Calculated properties

Formula; Case; Functional; Remark; Result
H2* on Ru(10-15) bearing 1.8 pre-adsorbed 1,3-cyclohexadiene (chd) molecules per nm²; 1.69 nm² cell, chd: 1,3-cyclohexadiene; RPBE//rev-vdW-DF2; "the same calculation in rev-vdW-DF2 missed its lab check on clean surfaces; an adsorbed state may be short-lived; it may split as it lands; the clean surface's cell may differ in width"; shift in adsorption energy vs. the clean surface (positive if weaker) 0.08 eV
aqueous-phase deprotonation step [Sn(C6H6O7)(OH)2(H2O)2] → [Sn(C6H5O7)(OH)2(H2O)]⁻ + H2O + H⁺; ligand, in any protonation state: citrate; ωB97M-V/SMD//B3LYP-D4 with 12 explicit outer waters; "this method missed its lab check; the method's mean absolute error on like measurements is 1.6 log units"; "−log₁₀ K_a (T = 25 °C) -0.2; standard molar Gibbs energy of reaction at 25 °C -1.0 kJ mol⁻¹"